formula & system & functional & remark & O K-edge absorption onset at a cross section of 0.25 Mb [eV] & intensity-weighted mean energy of the O K-edge absorption (528–548 eV) [eV] & O K-edge XAS peak position (1st of 4 peaks) [eV] & E$_{peak}$ (O K-edge XAS, 2nd of 4 peaks) [eV] & O K-edge absorption peak energy (3rd of 4 peaks) [eV] & O K-edge XANES peak energy (peak 4 of 4) [eV] \\
\hline
amorphous InGaZnO$_4$ with a low mass density of 4.75 g cm⁻³ & O atom (neighbours Zn at 2.05 Å (which has 4 O), In at 2.17 Å (5 O), In at 2.19 Å (3 O), In at 2.30 Å (6 O); 2.94 Å from the defect) at an O vacancy (charge 0; the missing O was bonded to 2 In and 1 Zn; nearest metals In at 1.8 Å, Zn at 2.2 Å, In at 2.5 Å, Ga at 3.3 Å and In at 3.6 Å), broadening width 1 eV, energies corrected to reproduce the experimental peak in ZnO & r²SCAN with a full core hole & such values missed their lab check; a learned potential made the glass; includes a lasting rearrangement of the glass & 531.12 & 538.13 & 533.5 & 536.1 & 538.7 & 541.3 \\